Calculated properties

| crystal | symmetry | case | theory | remark | substitution energy E_sub [eV] |
|---|---|---|---|---|---|
| As₂FeZr₆ | P31m | germanium substituting for arsenic (Ge_As), 1 out of 6 | PET-OMAD-S (machine-learned potential) | - | 0.8 |
| Ni2Ge | P63/mmc | As substituting for Ni (11-fold site), 1 in 24 | PBEsol | doubtful | 2.5 |